Computed values

| Compound | Symmetry | Case | Theory | Result |
|---|---|---|---|---|
| hexagonal TiS₂ | P6₃mc | p-type conduction | HSE06+SOC | highest power factor over relaxation time (with a coefficient of at least 100 microvolt per K, 300 K) 9.6 ×10¹⁰ W/(m K² s) |
| orthorhombic CaLiSb | Pnma | p-type conduction | HSE06+SOC | highest power factor over relaxation time (300 K) 2.9 ×10¹⁰ W/(m K² s); highest power factor over relaxation time (600 K) 9.6 ×10¹⁰ W/(m K² s); highest power factor over relaxation time (900 K) 18 ×10¹⁰ W/(m K² s) |